Simulation summary

Q: What does r2SCAN+U give for trigonal IrMnO6Sc (space group P-31c, No. 163)?
A: The F_vib including zero-point energy at 50 K is 68 meV per atom, the F_vib including zero-point energy at 100 K is 67 meV per atom, the F_vib including zero-point energy at 200 K is 60 meV per atom, the F_vib including zero-point energy at 298 K is 46 meV per atom, the F_vib including zero-point energy at 600 K is -33 meV per atom and the F_vib including zero-point energy at 1000 K is -193 meV per atom.

Q: What does r2SCAN+rVV10 give for Rb2PtSe2 (space group Immm)?
A: The F_vib including zero-point energy at 50 K is 20 meV per atom, the F_vib including zero-point energy at 100 K is 13 meV per atom, the F_vib including zero-point energy at 200 K is -16 meV per atom, the F_vib including zero-point energy at 298 K is -55 meV per atom, the F_vib including zero-point energy at 600 K is -222 meV per atom and the F_vib including zero-point energy at 1000 K is -503 meV per atom.

Task: estimate the r2SCAN result for Hg3AsS4Br (space group P63mc).
Answer: F_vib including zero-point energy at 50 K 26 meV per atom, F_vib including zero-point energy at 100 K 19 meV per atom, F_vib including zero-point energy at 200 K -9 meV per atom, F_vib including zero-point energy at 298 K -48 meV per atom, F_vib including zero-point energy at 600 K -209 meV per atom and F_vib including zero-point energy at 1000 K -481 meV per atom

Q: What does r2SCAN+rVV10 give for orthorhombic Ba3S5V (space group Pnma, No. 62)?
A: The F_vib including zero-point energy at 50 K is 31 meV per atom, the F_vib including zero-point energy at 100 K is 26 meV per atom, the F_vib including zero-point energy at 200 K is 5 meV per atom, the F_vib including zero-point energy at 298 K is -28 meV per atom, the F_vib including zero-point energy at 600 K is -169 meV per atom and the F_vib including zero-point energy at 1000 K is -416 meV per atom.

Q: What does r2SCAN give for tetragonal CoCu2S4Si (space group I-42m, No. 121)?
A: The F_vib including zero-point energy at 50 K is 45 meV per atom, the F_vib including zero-point energy at 100 K is 42 meV per atom, the F_vib including zero-point energy at 200 K is 28 meV per atom, the F_vib including zero-point energy at 298 K is 4 meV per atom, the F_vib including zero-point energy at 600 K is -109 meV per atom and the F_vib including zero-point energy at 1000 K is -316 meV per atom.

Task: estimate the r2SCAN result for Pr2Ta2O7Cl2 (space group C2/m).
Answer: F_vib including zero-point energy at 50 K 58 meV per atom, F_vib including zero-point energy at 100 K 56 meV per atom, F_vib including zero-point energy at 200 K 45 meV per atom, F_vib including zero-point energy at 298 K 26 meV per atom, F_vib including zero-point energy at 600 K -70 meV per atom and F_vib including zero-point energy at 1000 K -254 meV per atom

Q: What does r2SCAN give for Cu3TeS3Cl (space group R3m)?
A: The F_vib including zero-point energy at 50 K is 30 meV per atom, the F_vib including zero-point energy at 100 K is 25 meV per atom, the F_vib including zero-point energy at 200 K is 4 meV per atom, the F_vib including zero-point energy at 298 K is -29 meV per atom, the F_vib including zero-point energy at 600 K is -171 meV per atom and the F_vib including zero-point energy at 1000 K is -418 meV per atom.

Q: What does r2SCAN give for Cu2MnGaSe4 (space group I-42m)?
A: The F_vib including zero-point energy at 50 K is 27 meV per atom, the F_vib including zero-point energy at 100 K is 22 meV per atom, the F_vib including zero-point energy at 200 K is 0.0 meV per atom, the F_vib including zero-point energy at 298 K is -33 meV per atom, the F_vib including zero-point energy at 600 K is -177 meV per atom and the F_vib including zero-point energy at 1000 K is -429 meV per atom.

Task: estimate the r2SCAN+U result for orthorhombic CrNiO4 (space group Cmcm, No. 63).
Answer: F_vib including zero-point energy at 50 K 78 meV per atom, F_vib including zero-point energy at 100 K 77 meV per atom, F_vib including zero-point energy at 200 K 69 meV per atom, F_vib including zero-point energy at 298 K 55 meV per atom, F_vib including zero-point energy at 600 K -24 meV per atom and F_vib including zero-point energy at 1000 K -182 meV per atom

Q: What does r2SCAN+U give for BaMnSnF6 (space group P3)?
A: The F_vib including zero-point energy at 50 K is 36 meV per atom, the F_vib including zero-point energy at 100 K is 33 meV per atom, the F_vib including zero-point energy at 200 K is 15 meV per atom, the F_vib including zero-point energy at 298 K is -13 meV per atom, the F_vib including zero-point energy at 600 K is -140 meV per atom and the F_vib including zero-point energy at 1000 K is -367 meV per atom.

Q: What does r2SCAN give for Sm2MoO6 (space group C2/c)?
A: The F_vib including zero-point energy at 50 K is 65 meV per atom, the F_vib including zero-point energy at 100 K is 63 meV per atom, the F_vib including zero-point energy at 200 K is 53 meV per atom, the F_vib including zero-point energy at 298 K is 35 meV per atom, the F_vib including zero-point energy at 600 K is -57 meV per atom and the F_vib including zero-point energy at 1000 K is -234 meV per atom.

Task: estimate the r2SCAN result for NbP2 (space group C2/m).
Answer: F_vib including zero-point energy at 50 K 52 meV per atom, F_vib including zero-point energy at 100 K 51 meV per atom, F_vib including zero-point energy at 200 K 42 meV per atom, F_vib including zero-point energy at 298 K 24 meV per atom, F_vib including zero-point energy at 600 K -69 meV per atom and F_vib including zero-point energy at 1000 K -251 meV per atom